DFT results

rhombohedral Ca3NdNi4 (space group R-3m) | DFT (r2SCAN) | area-weighted mean surface energy from the Wulff construction 0.72 J m-2 | surface area fraction of the dominant form on the equilibrium crystal shape 40 % | Wulff shape flatness 2.3 | elongation of the equilibrium crystal habit 1
Ruddlesden-Popper Ca$_{3}$Ti$_{2}$O$_{7}$ | DFT (r2SCAN) | area-weighted mean surface energy from the Wulff construction 1.10 J m-2 | surface area fraction of the dominant form on the equilibrium crystal shape 29 % | Wulff shape flatness 1.06
tetragonal KLaHfO$_{4}$ (space group P-42$_{1}$m) | DFT (r2SCAN) | area-weighted mean surface energy from the Wulff construction 0.57 J m-2 | surface area fraction of the dominant form on the equilibrium crystal shape 61 % | Wulff shape flatness 3.25 | elongation of the equilibrium crystal habit 1 | particle sphericity from the Wulff construction 0.72 | formation energy at a particle size of 5 nm -3.259 eV atom⁻¹
B2 YZn (space group Pm-3m), face: (1 0 0) | DFT (r2SCAN) | area-weighted mean surface energy from the Wulff construction 1.21 J m-2 | Wulff shape flatness 1 | elongation of the equilibrium crystal habit 1 | particle sphericity from the Wulff construction 0.95 | formation energy at a particle size of 5 nm -0.169 eV atom⁻¹ | relative area of the {100} form in the equilibrium morphology 5 %